DFT results

## Ge2Si3C3Sn2 (space group P3m1)
r2SCAN results
DOS near E_F (about ±0.2 eV): 0.140 states/eV per atom

## NbHfO4 (space group Cmmm)
PBE results
DOS near E_F (about ±0.2 eV): 0.489 states/eV per atom
arithmetic mean of the Voigt and Reuss shear moduli: 88.48 GPa
Hill Young's modulus E_H: 233.6 GPa
Poisson's ratio (Voigt–Reuss–Hill average): 0.320
longitudinal sound velocity v_l (polycrystalline): 6.704 km/s
transverse elastic wave velocity in the polycrystal: 3.449 km/s

## tetragonal Zr2Ir (space group #140), biaxially strained by +0.5% in the (001) plane
LDA results
DOS near E_F (about ±0.2 eV): 1.127 states/eV per atom
strain energy E_s: 0.953 meV atom⁻¹
average in-plane normal stress (+ tensile, − compressive): 1.530 GPa

## cubic tantalum metal (space group #229)
PBE results
DOS near E_F (about ±0.2 eV): 1.354 states/eV per atom
average band velocity magnitude at E_F: 5.873 10⁵ m/s